Computed values

compound  case  method  remark  result
gas-phase reaction [Zn(NHMe)2]2 → 2 Zn(NHMe)2  -  ωB97M(2)//PBE0-D3(BJ)  not checked against measurements  dissociation enthalpy (T = 298 K) 151.3 kJ/mol
the gas-phase reaction [GaH2Cl]2 → 2 GaH2Cl  -  r2SCAN-D4//PBE0-D3(BJ)  not checked against measurements  dissociation enthalpy (T = 298 K) 112.4 kJ/mol
gas-phase reaction [BCl2(OH)]2 → 2 BCl2(OH)  -  CCSD(T)//PBE0-D3(BJ)  not checked against measurements; the dimer is a loose pair  dissociation enthalpy (T = 298 K) 22.4 kJ/mol
gas-phase reaction Hf2Br8 → 2 HfBr4  -  optB88-vdW//PBE0-D3(BJ)  not checked against measurements  ΔH_298 of dissociation 17.0 kJ/mol
gas-phase reaction [ScCl3]2 → 2 ScCl3  -  CCSD(T)//PBE0-D3(BJ)  not checked against measurements  dissociation enthalpy (T = 298 K) 214.5 kJ/mol
gas-phase reaction [SnCl2]2 → 2 SnCl2  -  CCSD(T)//PBE0-D3(BJ)  -  dissociation enthalpy (T = 298 K) 105.8 kJ/mol
gas-phase reaction [TiBr4]2 → 2 TiBr4  -  ωB97M-V//PBE0-D3(BJ)  not checked against measurements; the dimer is a loose pair  dissociation enthalpy (T = 298 K) 12.9 kJ/mol; reaction Gibbs free energy at 298 K and 1 bar -33 kJ/mol; reaction Gibbs free energy at 500 K and 1 bar -70 kJ/mol; reaction Gibbs free energy at 700 K and 1 bar -107 kJ/mol
the gas-phase reaction [AlH2(OMe)]2 → 2 AlH2(OMe)  -  PBE0-D3(BJ)  not checked against measurements  dissociation enthalpy (T = 298 K) 243.5 kJ/mol; reaction entropy at 298 K and 1 bar 193 J/(mol K)
the gas-phase reaction [BH2(SMe)]2 → 2 BH2(SMe)  -  ωB97M(2)//PBE0-D3(BJ)  not checked against measurements  dissociation enthalpy (T = 298 K) 81.5 kJ/mol
gas-phase reaction [AgEt]2 → 2 AgEt  -  ωB97M(2)//PBE0-D3(BJ)  not checked against measurements  dissociation enthalpy (T = 298 K) 80.5 kJ/mol
the gas-phase reaction [V(NEtMe)4]2 → 2 V(NEtMe)4  -  PBE0-D3(BJ)  not checked against measurements; a ground state's spin is unsure; the dimer is a loose pair  dissociation enthalpy (T = 298 K) 18.9 kJ/mol; reaction entropy at 298 K and 1 bar 224 J/(mol K)
gas-phase reaction [ScMe3]2 → 2 ScMe3  -  r2SCAN-D4//PBE0-D3(BJ)  not checked against measurements  dissociation enthalpy (T = 298 K) 218.2 kJ/mol
gas-phase reaction [Sc(OEt)3]2 → 2 Sc(OEt)3  -  PBE0-D3(BJ)  not checked against measurements  dissociation enthalpy (T = 298 K) 264.6 kJ/mol; reaction entropy at 298 K and 1 bar 262 J/(mol K)
gas-phase reaction [Ti(NCO)4]2 → 2 Ti(NCO)4  -  r2SCAN-D4//PBE0-D3(BJ)  not checked against measurements  dissociation enthalpy (T = 298 K) 43.4 kJ/mol
the gas-phase reaction [HfCl4]2 → 2 HfCl4  -  ωB97M-V//PBE0-D3(BJ)  not checked against measurements  dissociation enthalpy (T = 298 K) 37.5 kJ/mol; reaction Gibbs free energy at 298 K and 1 bar -8 kJ/mol; reaction Gibbs free energy at 500 K and 1 bar -42 kJ/mol; reaction Gibbs free energy at 700 K and 1 bar -76 kJ/mol
gas-phase reaction [Au(Me-amd)]2 → 2 Au(Me-amd)  Me-amd: N,N'-dimethylacetamidinato  CCSD(T)//PBE0-D3(BJ)  not checked against measurements  dissociation enthalpy (T = 298 K) 477.3 kJ/mol
the gas-phase reaction [BCl2(OEt)]2 → 2 BCl2(OEt)  -  ωB97M(2)//PBE0-D3(BJ)  not checked against measurements  dissociation enthalpy (T = 298 K) 44.8 kJ/mol
gas-phase reaction [CdEt2]2 → 2 CdEt2  -  PBE0-D3(BJ)  not checked against measurements; the dimer is a loose pair  dissociation enthalpy (T = 298 K) 30.0 kJ/mol; reaction entropy at 298 K and 1 bar 186 J/(mol K)
gas-phase reaction [TaCl5]2 → 2 TaCl5  -  CCSD(T)//PBE0-D3(BJ)  not checked against measurements  dissociation enthalpy (T = 298 K) 67.8 kJ/mol
gas-phase reaction [Zr(OiPr)4]2 → 2 Zr(OiPr)4  -  ωB97M-V//PBE0-D3(BJ)  not checked against measurements  dissociation enthalpy (T = 298 K) 164.3 kJ/mol; reaction Gibbs free energy at 298 K and 1 bar 77 kJ/mol; reaction Gibbs free energy at 500 K and 1 bar 19 kJ/mol; reaction Gibbs free energy at 700 K and 1 bar -38 kJ/mol
gas-phase reaction [GaCl2(NEt2)]2 → 2 GaCl2(NEt2)  -  PBE0-D3(BJ)  not checked against measurements  dissociation enthalpy (T = 298 K) 236.8 kJ/mol; reaction entropy at 298 K and 1 bar 244 J/(mol K)
gas-phase reaction Zr2I8 → 2 ZrI4  -  r2SCAN-D4//PBE0-D3(BJ)  not checked against measurements  ΔH_298 of dissociation 17.6 kJ/mol
gas-phase reaction [B(OtBu)3]2 → 2 B(OtBu)3  -  ωB97M-V//PBE0-D3(BJ)  not checked against measurements; the dimer is a loose pair  dissociation enthalpy (T = 298 K) 30.1 kJ/mol; reaction Gibbs free energy at 298 K and 1 bar -27 kJ/mol; reaction Gibbs free energy at 500 K and 1 bar -70 kJ/mol; reaction Gibbs free energy at 700 K and 1 bar -114 kJ/mol
gas-phase reaction Ru3F15 → 3 RuF5  -  PBE0-D3(BJ)  not checked against measurements; a ground state's spin is unsure  ΔH_298 of dissociation 297.1 kJ/mol; reaction entropy at 298 K and 1 bar 397 J/(mol K)